First-principles data

| Crystal | Space group | Case | Theory | Remark | Result |
|---|---|---|---|---|---|
| silicon nitride | - | nitrogen recoil atom, β-Si3N4-type cell of 182 atoms at 0 K, single simulation with 17.2 eV transferred to an atom on a triad axis and bound to 3 Si atoms, momentum transfer ∥ [-0.01 0.26 -0.26 -1], 64° from the direction toward a bonded atom, along a line at a perpendicular distance of 1.5 Å from the N atom 2.4 Å in front | r²SCAN molecular dynamics | - | primary knock-on atom (PKA) kinetic energy Ek at a simulation time of 27.96 fs 1.92 eV; primary knock-on atom (PKA) kinetic energy Ek at a simulation time of 40.49 fs 1.28 eV; primary knock-on atom (PKA) kinetic energy Ek at a simulation time of 60.24 fs 0.26 eV; primary knock-on atom (PKA) kinetic energy Ek at a simulation time of 86.89 fs 0.37 eV; primary knock-on atom (PKA) kinetic energy Ek at a simulation time of 132.51 fs 0.08 eV; primary knock-on atom (PKA) kinetic energy Ek at a simulation time of 195.66 fs 0.23 eV |
| aluminum nitride | #186 | nitrogen recoil atom, wurtzite phase, 20.6 eV PKA bonded to 4 Al, 192 atoms, T = 0 K, launched ~3° off [11-20] and 38° off the vector to a bonded neighbor, aimed to miss the N atom 3.1 Å ahead by 0.2 Å, one MD run | r²SCAN molecular dynamics | - | primary knock-on atom (PKA) kinetic energy Ek at a simulation time of 2.7 fs 18.28 eV; primary knock-on atom (PKA) kinetic energy Ek at a simulation time of 3.41 fs 16.91 eV; primary knock-on atom (PKA) kinetic energy Ek at a simulation time of 5.75 fs 12.08 eV; primary knock-on atom (PKA) kinetic energy Ek at a simulation time of 8.47 fs 10.33 eV; primary knock-on atom (PKA) kinetic energy Ek at a simulation time of 12.34 fs 8.34 eV; primary knock-on atom (PKA) kinetic energy Ek at a simulation time of 18.09 fs 5.64 eV |
| SiC | P63mc | recoiling Si atom, 4H polytype, on one of the polytype's inequivalent sites, bonded to 4 C, 192-atom cell at 0 K, kicked about 3° off the line of one of its bonds, away from that neighbour, 69° from pointing at a bonded neighbour, 69° from the c axis, on a line that passes 1.6 Å from the C atom 3.2 Å ahead, one trajectory after a recoil of 24.8 eV | r²SCAN molecular dynamics | - | primary knock-on atom (PKA) kinetic energy Ek at a simulation time of 38.94 fs 0.73 eV; primary knock-on atom (PKA) kinetic energy Ek at a simulation time of 55.05 fs 0.06 eV; primary knock-on atom (PKA) kinetic energy Ek at a simulation time of 84.29 fs 0.02 eV; primary knock-on atom (PKA) kinetic energy Ek at a simulation time of 123.28 fs 0.39 eV; primary knock-on atom (PKA) kinetic energy Ek at a simulation time of 185.01 fs 0.17 eV; primary knock-on atom (PKA) kinetic energy Ek at a simulation time of 275.99 fs 0.04 eV |
| GaAs | F-43m | recoiling As atom, bonded to 4 Ga, 144-atom cell at 0 K, kicked along [0.75 0.4 1], 54° from pointing at a bonded neighbour, on a line that passes 1.3 Å from the As atom 3.8 Å ahead, one trajectory after a recoil of 14.3 eV | r²SCAN molecular dynamics | - | primary knock-on atom (PKA) kinetic energy Ek at a simulation time of 60.43 fs 3.15 eV; primary knock-on atom (PKA) kinetic energy Ek at a simulation time of 93.27 fs 1.56 eV; primary knock-on atom (PKA) kinetic energy Ek at a simulation time of 139.82 fs 0.58 eV; primary knock-on atom (PKA) kinetic energy Ek at a simulation time of 199.82 fs 0.44 eV; primary knock-on atom (PKA) kinetic energy Ek at a simulation time of 304.82 fs 0.12 eV; primary knock-on atom (PKA) kinetic energy Ek at a simulation time of 454.82 fs 0.02 eV |
| Si2N2O | - | recoiling O atom, sinoite structure, axes c < b < a, bonded to 2 Si, 200-atom cell at 0 K, kicked along [0.34 -0.12 -1], 70° from pointing at a bonded neighbour, on a line that passes 0.9 Å from the N atom 3.4 Å ahead, one trajectory after a recoil of 10.9 eV | r²SCAN molecular dynamics | - | primary knock-on atom (PKA) kinetic energy Ek at a simulation time of 2.94 fs 10.04 eV; primary knock-on atom (PKA) kinetic energy Ek at a simulation time of 3.92 fs 9.55 eV; primary knock-on atom (PKA) kinetic energy Ek at a simulation time of 5.91 fs 8.53 eV; primary knock-on atom (PKA) kinetic energy Ek at a simulation time of 9.06 fs 6.90 eV; primary knock-on atom (PKA) kinetic energy Ek at a simulation time of 12.5 fs 5.08 eV; primary knock-on atom (PKA) kinetic energy Ek at a simulation time of 19.35 fs 2.40 eV |
| silicon | #227 | silicon recoil atom, single 14.3 eV recoil event, 4 Si nearest neighbours, 144-atom supercell at 0 K, initial velocity ~3° from [110] and 37° from the vector to one of those neighbours, aimed to miss the Si atom 3.8 Å ahead by 0.2 Å | r²SCAN molecular dynamics | - | primary knock-on atom (PKA) kinetic energy Ek at a simulation time of 3.42 fs 13.51 eV; primary knock-on atom (PKA) kinetic energy Ek at a simulation time of 5.78 fs 12.11 eV; primary knock-on atom (PKA) kinetic energy Ek at a simulation time of 8.3 fs 10.17 eV; primary knock-on atom (PKA) kinetic energy Ek at a simulation time of 11.06 fs 8.30 eV; primary knock-on atom (PKA) kinetic energy Ek at a simulation time of 17.31 fs 6.88 eV; primary knock-on atom (PKA) kinetic energy Ek at a simulation time of 25.85 fs 5.25 eV |
| silicon dioxide | - | oxygen recoil atom, α-quartz phase, one run, 22.6 eV primary knock-on atom with 2 bonds to Si, 180 atoms, T = 0 K, initial velocity along [-0.02 0.02 0.01 -1] at 43° to one of its bond vectors, aimed 1.1 Å off the Si atom 1.2 Å ahead | r²SCAN molecular dynamics | - | primary knock-on atom (PKA) kinetic energy Ek at a simulation time of 2.73 fs 19.50 eV; primary knock-on atom (PKA) kinetic energy Ek at a simulation time of 4.1 fs 16.66 eV; primary knock-on atom (PKA) kinetic energy Ek at a simulation time of 5.55 fs 15.00 eV; primary knock-on atom (PKA) kinetic energy Ek at a simulation time of 8.76 fs 13.72 eV; primary knock-on atom (PKA) kinetic energy Ek at a simulation time of 12.19 fs 10.92 eV; primary knock-on atom (PKA) kinetic energy Ek at a simulation time of 19.08 fs 6.80 eV |
| ordered Si0.5Ge0.5 | #216 | silicon recoil atom, E_recoil = 10.9 eV, single run, T = 0 K, N = 144 atoms, CN = 4 (Ge), PKA direction [0.34 0.92 -1], 49° off the PKA→Ge bond vector, impact parameter b = 1.0 Å to Si 3.8 Å ahead | r²SCAN molecular dynamics | - | primary knock-on atom (PKA) kinetic energy Ek at a simulation time of 3.92 fs 10.28 eV; primary knock-on atom (PKA) kinetic energy Ek at a simulation time of 5.26 fs 9.86 eV; primary knock-on atom (PKA) kinetic energy Ek at a simulation time of 8.03 fs 8.82 eV; primary knock-on atom (PKA) kinetic energy Ek at a simulation time of 10.97 fs 7.76 eV; primary knock-on atom (PKA) kinetic energy Ek at a simulation time of 17.36 fs 6.63 eV; primary knock-on atom (PKA) kinetic energy Ek at a simulation time of 25.86 fs 5.82 eV |
| C | Fd-3m | recoiling C atom, bonded to 4 C, 184-atom cell at 0 K, kicked along [-1 0.19 0], 47° from pointing at a bonded neighbour, on a line that passes 0.7 Å from the C atom 3.5 Å ahead, one trajectory after a recoil of 35.7 eV | r²SCAN molecular dynamics | - | primary knock-on atom (PKA) kinetic energy Ek at a simulation time of 25.63 fs 2.40 eV; primary knock-on atom (PKA) kinetic energy Ek at a simulation time of 36.48 fs 0.88 eV; primary knock-on atom (PKA) kinetic energy Ek at a simulation time of 54.87 fs 0.43 eV; primary knock-on atom (PKA) kinetic energy Ek at a simulation time of 81.53 fs 0.72 eV; primary knock-on atom (PKA) kinetic energy Ek at a simulation time of 122.29 fs 0.12 eV |
| Al2O3 | - | recoiling Al atom, corundum structure, bonded to 6 O, 190-atom cell at 0 K, kicked along [1 -0.1 -0.9 0.02], 42° from pointing at a bonded neighbour, on a line that passes 0.5 Å from the Al atom 2.8 Å ahead, one trajectory after a recoil of 88.7 eV | r²SCAN molecular dynamics | - | primary knock-on atom (PKA) kinetic energy Ek at a simulation time of 3.13 fs 79.93 eV; primary knock-on atom (PKA) kinetic energy Ek at a simulation time of 4.98 fs 67.00 eV; primary knock-on atom (PKA) kinetic energy Ek at a simulation time of 7.49 fs 46.54 eV; primary knock-on atom (PKA) kinetic energy Ek at a simulation time of 11.15 fs 20.27 eV; primary knock-on atom (PKA) kinetic energy Ek at a simulation time of 16.17 fs 2.52 eV; primary knock-on atom (PKA) kinetic energy Ek at a simulation time of 24.49 fs 0.54 eV |
| WS2 | - | recoiling S atom, 2H polytype, bonded to 3 W, 150-atom cell at 0 K, at r2SCAN+rVV10's lattice, kicked about 3° off the line of one of its bonds, away from that neighbour, 98° from pointing at a bonded neighbour, 133° from the c axis, on a line that passes 0.3 Å from the S atom 4.8 Å ahead, one trajectory after a recoil of 9.95 eV | r²SCAN molecular dynamics | - | primary knock-on atom (PKA) kinetic energy Ek at a simulation time of 40.23 fs 1.94 eV; primary knock-on atom (PKA) kinetic energy Ek at a simulation time of 60.65 fs 0.47 eV; primary knock-on atom (PKA) kinetic energy Ek at a simulation time of 87.19 fs 0.45 eV; primary knock-on atom (PKA) kinetic energy Ek at a simulation time of 134.95 fs 0.76 eV; primary knock-on atom (PKA) kinetic energy Ek at a simulation time of 198.59 fs 0.19 eV; primary knock-on atom (PKA) kinetic energy Ek at a simulation time of 294.13 fs 0.02 eV |
| hafnium dioxide | - | oxygen recoil atom, baddeleyite structure, monoclinic angle β = 99°, a < b < c, 0 K, cell size 192 atoms, knock-on atom 4-coordinated by hafnium, initial kinetic energy 24.8 eV, directed about 3° from [010] and 48° from one of its outward bond vectors, recoil axis offset 0.4 Å from the oxygen atom 2.7 Å ahead, single simulation | r²SCAN molecular dynamics | may be off, as a trajectory didn't conserve energy well | primary knock-on atom (PKA) kinetic energy Ek at a simulation time of 313.19 fs 0.01 eV; primary knock-on atom (PKA) kinetic energy Ek at a simulation time of 470.68 fs 0.05 eV; primary knock-on atom (PKA) kinetic energy Ek at a simulation time of 703.18 fs 0.04 eV |
| magnesia | #225 | magnesium recoil atom, primary knock-on atom with 6 bonds to O, given 97.2 eV of kinetic energy along [-0.1 0.11 -1], 8° from head-on with a bonded neighbor, aimed 0.3 Å wide of the O atom 2.1 Å ahead, one 184-atom simulation at 0 K | r²SCAN molecular dynamics | - | primary knock-on atom (PKA) kinetic energy Ek at a simulation time of 3.25 fs 82.95 eV; primary knock-on atom (PKA) kinetic energy Ek at a simulation time of 4.5 fs 55.98 eV; primary knock-on atom (PKA) kinetic energy Ek at a simulation time of 6.9 fs 16.77 eV; primary knock-on atom (PKA) kinetic energy Ek at a simulation time of 10.3 fs 11.09 eV; primary knock-on atom (PKA) kinetic energy Ek at a simulation time of 15.1 fs 7.57 eV; primary knock-on atom (PKA) kinetic energy Ek at a simulation time of 22.96 fs 3.07 eV |
| Ge | Fd-3m | recoiling Ge atom, bonded to 4 Ge, 144-atom cell at 0 K, kicked along [-1 -0.48 0.9], 16° from pointing at a bonded neighbour, on a line that passes 0.7 Å from the Ge atom 2.4 Å ahead, one trajectory after a recoil of 13.1 eV | r²SCAN molecular dynamics | - | primary knock-on atom (PKA) kinetic energy Ek at a simulation time of 59.84 fs 1.06 eV; primary knock-on atom (PKA) kinetic energy Ek at a simulation time of 91.49 fs 0.32 eV; primary knock-on atom (PKA) kinetic energy Ek at a simulation time of 134.33 fs 0.05 eV; primary knock-on atom (PKA) kinetic energy Ek at a simulation time of 201.83 fs 0.27 eV; primary knock-on atom (PKA) kinetic energy Ek at a simulation time of 301.31 fs 0.57 eV; primary knock-on atom (PKA) kinetic energy Ek at a simulation time of 443.45 fs 0.03 eV |